Simulation summary

| compound | symmetry | case | theory | remark | result |
|---|---|---|---|---|---|
| gaseous bis(acetylacetonato)tin (Sn(acac)2) | - | Sn atom (bonded to 4 O), molecule in isolation | r2SCAN+rVV10 | - | d_min(Sn–O) 2.15 Å; maximum Sn–O bond length 2.26 Å |
| B-Ta2O5 | - | P replacing Ta | r2SCAN with HSE06 band edges | - | zero-phonon transition energy for hole capture by the q = -2 defect 3.69 eV; reorganization energy for hole capture by the q = -2 defect 1.18 eV; mean energy of the phonons coupled to hole capture by a centre of charge -2 85 meV; lower limit on the Huang–Rhys factor for hole capture by a center of charge -2 13.8; classical barrier ΔEb for non-radiative hole capture in the -2 charge state 1.34 eV; emission bandwidth at 300 K for hole capture by a center of charge -2 0.77 eV |
| clean Ru(0001) surface | - | reaction HfCp(NMe2)3 → C11H22HfN3* + H* (by C-H scission; HfCp(NMe2)3 = (cyclopentadienyl)tris(dimethylamido)hafnium) at a full inhibitor layer of trichloro(propyl)silane (bound by Si(nPr)Cl3 → SiC3H7Cl* + 2 Cl*; 1.3 per nm²), less one molecule per cell,, 1.57 nm² of surface per supercell | r2SCAN+rVV10 | not checked against measurements; the inhibitors move aside, over an unknown barrier | transition-state energy referenced to the reactants at infinite separation -3.34 eV; reaction barrier from the adsorbed state 0.40 eV; transition-state energy difference between the inhibited and uninhibited surfaces (inhibited − uninhibited, each at its best site) -0.28 eV; ΔEr for forming the adsorbed products from the non-interacting reactants -4.29 eV |
| gaseous SiMe3(OPh) | - | name: trimethyl(phenoxy)silane | B2GP-PLYP-D3(BJ)//ωB97X-D3(BJ) | not checked against measurements | vertical ionisation energy (VIE) 8.57 eV; adiabatic ionisation potential (AIP) 7.96 eV |
| zinc blende Si0.5Ge0.5 | - | Si-site vacancy, an ordered alloy, charge -1, spin 3/2, about Td symmetry, nucleus: Si with 4 Ge at 2.40 to 2.41 Å, 4.76 Å from the atom with the most spin, mean of 12 alike | DD-PBE0 on HSE06 geometries | - | spin-up minus spin-down electron count in the atom's Voronoi cell 0.000 electrons |
| amorphous hydrogenated silicon nitride (SiN:H) with 20 atomic percent hydrogen (simulation cell Si44N62H26) | - | reaction Si-H + NH3 → Si-NH2 + H2 of one molecule with one Si-H bond, at one 1.48 Å bond picked as typical, with the attacked Si bonded to H at 1.48, N at 1.73, N at 1.74 and N at 1.81 Å, and the leaving H to 1 Si, in the product | r2SCAN+rVV10 | the glass is a bond-switching model | distance between the attacked Si and the N of the molecule 1.73 Å |
| C–S pair (neutral atoms, isolated) | - | lowest-energy electronic solution found, interaction potential in units of the bare nucleus–nucleus Coulomb energy | scalar-relativistic r2SCAN | not checked against measurements | screening function of the repulsive pair potential at 0.07 Å 0.625; screening function of the repulsive pair potential at 0.1 Å 0.529; screening function of the repulsive pair potential at 0.125 Å 0.465; screening function of the repulsive pair potential at 0.2 Å 0.335; screening function of the repulsive pair potential at 0.25 Å 0.273; screening function of the repulsive pair potential at 0.3 Å 0.221 |
| ion-pair production in the gas phase (e + TaF5(C2H4) → TaF4(C2H4)⁺ + F⁻ + e) | - | - | B2GP-PLYP-D3(BJ)//ωB97X-D3(BJ) | not checked against measurements | reaction threshold energy from thermochemistry at 0 K 9.61 eV |
| amorphous In-Ga-Zn-O (In:Ga:Zn = 3:1:1) | - | In atom (bonded to 6 O; 3.77 Å from the defect) at an O vacancy holding one H (charge -1; as H on metal; the missing O was bonded to 2 In and 1 Ga; nearest metals Ga at 1.9 Å, In at 2.2 Å, In at 2.5 Å, In at 3.5 Å and In at 3.7 Å) | r²SCAN | such values missed their lab check, which had only other elements; a learned potential made the glass; it may ionize in a larger cell; metals trap two of the electrons, and in HSE06 such forms are almost never as stable as charge +1 | ¹¹⁵In NMR quadrupolar coupling parameter C_Q 211 MHz; quadrupolar asymmetry 0.09 |
| GaP | - | Co replacing Ga, defect charge -1, spin moment 3 μB, concentration 1·10²⁰ cm⁻³, neglecting scattering by free electrons and holes | HSE06 (partly with r2SCAN force constants) + T-matrix and Boltzmann transport | the same calculation in r2SCAN missed its lab check on dopants that give free carriers; the defect's scattering is probably a little low; leaves out scattering by the defect's spin or reorientation; the change in the bonds probably reaches beyond the atoms calculated | lattice thermal conductivity κL at 300 K including only the force-constant perturbation of the defect 93.6 W/m·K |
| gaseous HCS | - | name: thioformyl radical | CCSD(T)//ωB97X-D3(BJ) | not checked against measurements; spin-contaminated | VEA 0.21 eV |
| a-HfSiO4 | - | one triplet O2 molecule, most stable site in a single supercell, center 2.92 Å from the nearest unperturbed host atom, shortest guest–host distance d(O–O) = 2.89 Å, static | r2SCAN+rVV10 | a learned potential made the glass; the search can miss sites where the gas takes an electron or reacts | total Bader charge of the molecule -0.02 e; fraction of the free-molecule spin retained on the molecule 0.99; bond distance within the molecule 1.225 Å; largest shift in position of a host atom 0.04 Å; deformation energy of the glass 0.01 eV |
| hydroxylated monoclinic ZrO2(-111) with 4.5 bridging OH nm⁻² | - | reaction O-H* + HfCp2Me2 → O-Hf(C5H5)2Me* + CH4 (HfCp2Me2 = bis(cyclopentadienyl)dimethylhafnium), A = 1.33 nm², P = 10 Pa | transition-state theory on HSE06-D3(BJ)//r2SCAN+rVV10 | r2SCAN+rVV10 missed its lab check on sticking probabilities | lg(k_rev/s⁻¹), T = 250 °C -7.7; base-10 logarithm of the reactive sticking coefficient, 250 °C 0.0 |
| hydroxylated (-111) surface of monoclinic HfO2 with 2.3 terminal and 2.3 bridging OH groups per nm² | - | Al atom (bonded to 3 C, and to 2 O of the surface) of intact adsorbed AlMe3, coverage 0.76 × 10¹⁴ cm⁻² | r2SCAN ΔSCF on r2SCAN+rVV10 geometries | its lab check passed, but had no case like this; its calibration, in a metal, may not carry over | Al 2p3/2 binding energy (referenced to the vacuum level of the adsorbate-free surface, calibrated to one measured line) 78.25 eV |
| SiMe3Cl adsorbed on β-Si3N4(0001) with 6.0 NH2 and 6.0 NH per nm² | - | 0.67 intact molecules per nm² | HSE06-D3//r2SCAN+rVV10 | not checked against measurements | electronic adsorption energy ΔE_ads, exothermic negative -0.52 eV |
| gas-phase dissociative ionization e⁻ + BH2(NMe3) → BH(NMe3) + H⁺ + 2 e⁻ | - | - | CCSD(T)//ωB97X-D3(BJ) | not checked against measurements; a ground state's spin is unsure | reaction threshold energy from thermochemistry at 0 K 17.66 eV |
| Pt(CO)2* → Pt(CO)* + CO* reaction on silicon-terminated PtSi(011) (axes b < a < c) | - | - | optB88-vdW//rev-vdW-DF2 | the same calculation in rev-vdW-DF2 missed its lab check | transition-state energy relative to the adsorbed reactant 0.60 eV |
| non-crystalline SiOCN with 11 atom % H (represented by Si40O40N18C10H14) | - | one Ar atom, at one cell's bottleneck, in a ring of 11 Si, 2 C, 2 N and 7 O atoms, centred 2.28 Å from the nearest atom of the undisturbed glass, closest contact Ar to H 2.42 Å, at the transition state | r2SCAN+rVV10 | the glass is a bond-switching model | atoms-in-molecules (AIM) charge on argon 0.00 e; largest shift in position of a host atom 0.20 Å; deformation energy of the glass 0.10 eV |
| ZrO2 in the tetragonal P42/nmc structure with Ba replacing 3.12% of the cations, charge-balanced by vacancies on 1.56% of the O sites | - | coherent with the (111) plane of the polar phase at 0% biaxial strain, in its own most stable orientation, one SQS supercell (Zr31BaO63) | PBEsol | the same calculation in r2SCAN+rVV10 missed its lab check | total energy difference with respect to the Pca2_1 ferroelectric film 24.1 meV per formula unit |
| the gas-phase dissociative electron attachment e⁻ + CF2Br → CF2 + Br⁻ | - | - | PBE0-D3(BJ)//ωB97X-D3(BJ) | not checked against measurements | reaction threshold energy from thermochemistry at 0 K -1.53 eV |
| decomposition of surface-bound AlH3 to surface-bound AlH2 and hydrogen adatom on Ni(111) | - | - | optB88-vdW//rev-vdW-DF2 | the same calculation in rev-vdW-DF2 missed its lab check; a reactant or product has no intact minimum; further bonds break past the saddle | transition-state energy relative to the adsorbed reactant 0.06 eV; energy of the activated complex relative to the reactant in the gas phase -2.26 eV |
| amorphous Ga2O3 | - | O atom (bonded to 3 Ga; 3.95 Å from the defect) at interstitial H (charge -1; as a hydroxyl; nearest metals Ga at 2.5 Å, Ga at 2.6 Å, Ga at 2.6 Å, Ga at 2.7 Å and Ga at 3.0 Å) | HSE06 on r2SCAN geometries | such values missed their lab check; a learned potential made the glass; metals trap two of the electrons, and in HSE06 such forms are almost never as stable as charge +1 | NQCC C_Q for ¹⁷O 5.68 MHz |
| NiPdAs | P-62m | r2SCAN structure | PBEsol + Boltzmann transport with a constant mean free path | the same calculation in r2SCAN missed its lab check | normal Hall coefficient at 295 K (low field along a, negative for n-type conduction) 0.824 ×10⁻¹⁰ m³/C; initial slope dρ_H/dB of the ordinary Hall resistivity at 295 K for B ∥ c (negative if electron-like) 0.070 ×10⁻¹⁰ m³/C; ordinary Hall coefficient R0 in the weak-field limit at 295 K, averaged over directions (negative for electron-like carriers) 0.573 ×10⁻¹⁰ m³/C |
| amorphous indium gallium oxide (1:1 In:Ga) with one O replaced by N | - | average over sites | DD-PBE0 | a learned potential made the glass; not checked against measurements, and a related check on crystals missed | (+/-) thermodynamic transition level below the conduction band edge 1.13 eV; (+/-) thermodynamic transition level above the valence band edge 2.46 eV |